1. hafnon (HfO<sub>4</sub>Si), Ge<sub>i</sub> migration, path: the lowest for long-range travel along one line, charge +4: r2SCAN meta-GGA (remark: depends on the cell's size; a rival form or path lies close; not checked against measurements) migration energy E<sub>m</sub> at ΔV/V<sub>0</sub> = -1.5% (hydrostatic) 1.197 eV, migration energy E<sub>m</sub> at ΔV/V<sub>0</sub> = +1.5% (hydrostatic) 1.233 eV, E<sub>m</sub> at -2% biaxial (001) in-plane strain 1.213 eV, E<sub>m</sub> at +2% biaxial (001) in-plane strain 1.247 eV, migration energy at -1% strain under uniaxial stress along [100], most favorable orientation 1.184 eV, migration energy at +1% strain under uniaxial stress along [100], most favorable orientation 1.184 eV
2. rhombohedral LaAlO3 (space group R-3c), Cl migration by the vacancy mechanism, path: the lowest for long-range travel, on O's site, paired with a vacancy of O, charge +3: r2SCAN meta-GGA (remark: rough, as the host's stress is far from linear; the pair may not be bound; a rival form or path lies close; an unconfirmed saddle; not checked against measurements) migration energy E<sub>m</sub> at ΔV/V<sub>0</sub> = -1.5% (hydrostatic) 1.096 eV, migration energy E<sub>m</sub> at ΔV/V<sub>0</sub> = +1.5% (hydrostatic) 1.009 eV, E<sub>m</sub> at +2% biaxial (001) in-plane strain 0.865 eV, migration energy at -1% strain under uniaxial stress along [100], most favorable orientation 1.125 eV
3. zinc-blende AsGa (space group No. 216), Zn<sub>i</sub> migration, path: the lowest for long-range travel, charge 0: r2SCAN meta-GGA (remark: a rival form or path lies close; this method missed its lab check) migration energy E<sub>m</sub> at ΔV/V<sub>0</sub> = -1.5% (hydrostatic) 1.253 eV, migration energy E<sub>m</sub> at ΔV/V<sub>0</sub> = +1.5% (hydrostatic) 1.244 eV, E<sub>m</sub> at -2% biaxial (001) in-plane strain, most favourable orientation 1.130 eV, E<sub>m</sub> at +2% biaxial (001) in-plane strain, most favourable orientation 1.166 eV, migration energy at -1% strain under uniaxial stress along [110], most favorable orientation 1.223 eV, migration energy at +1% strain under uniaxial stress along [110], most favorable orientation 1.224 eV
4. alpha-quartz GeO<sub>2</sub> (space group No. 152), oxygen-vacancy-assisted migration of oxygen-site sulfur, path: the lowest for long-range travel along one line, charge +2: r2SCAN meta-GGA (remark: a rival form or path lies close; depends on the cell's size; not checked against measurements) migration energy E<sub>m</sub> at ΔV/V<sub>0</sub> = -1.5% (hydrostatic) 2.880 eV, migration energy E<sub>m</sub> at ΔV/V<sub>0</sub> = +1.5% (hydrostatic) 2.945 eV, E<sub>m</sub> at -2% biaxial (001) in-plane strain 2.975 eV, migration energy at -1% strain under uniaxial stress along [100], most favorable orientation 2.921 eV, migration energy at +1% strain under uniaxial stress along [100], most favorable orientation 2.876 eV
5. zircon-type O<sub>4</sub>SiZr, Mn<sub>i</sub> migration, path: the lowest for long-range travel along one line, charge +3: r2SCAN meta-GGA (remark: the supercell may bias an open shell's anisotropy; not checked against measurements) migration energy E<sub>m</sub> at ΔV/V<sub>0</sub> = -1.5% (hydrostatic) 0.721 eV, migration energy E<sub>m</sub> at ΔV/V<sub>0</sub> = +1.5% (hydrostatic) 0.684 eV, E<sub>m</sub> at -2% biaxial (001) in-plane strain 0.799 eV, E<sub>m</sub> at +2% biaxial (001) in-plane strain 0.609 eV, migration energy at -1% strain under uniaxial stress along [100], most favorable orientation 0.760 eV, migration energy at +1% strain under uniaxial stress along [100], most favorable orientation 0.714 eV
6. cubic Y2O3 (space group Ia-3), C migration by the interstitial mechanism, path: the lowest for long-range travel along one line, charge -2: r2SCAN meta-GGA (remark: a rival form or path lies close; not checked against measurements) migration energy E<sub>m</sub> at ΔV/V<sub>0</sub> = -1.5% (hydrostatic) 1.483 eV, migration energy E<sub>m</sub> at ΔV/V<sub>0</sub> = +1.5% (hydrostatic) 1.539 eV, migration energy at -1% strain under uniaxial stress along [110], most favorable orientation 1.468 eV, migration energy at +1% strain under uniaxial stress along [110], most favorable orientation 1.518 eV
7. cubic O<sub>3</sub>Sc<sub>2</sub> (space group No. 206), P<sub>i</sub> migration, path: the lowest for long-range travel, charge -1: r2SCAN meta-GGA (remark: a rival form or path lies close; not checked against measurements) migration energy E<sub>m</sub> at ΔV/V<sub>0</sub> = -1.5% (hydrostatic) 1.248 eV, migration energy E<sub>m</sub> at ΔV/V<sub>0</sub> = +1.5% (hydrostatic) 1.170 eV, E<sub>m</sub> at -2% biaxial (001) in-plane strain, most favourable orientation 1.270 eV, E<sub>m</sub> at +2% biaxial (001) in-plane strain, most favourable orientation 1.229 eV, migration energy at -1% strain under uniaxial stress along [110], most favorable orientation 1.251 eV, migration energy at +1% strain under uniaxial stress along [110], most favorable orientation 1.188 eV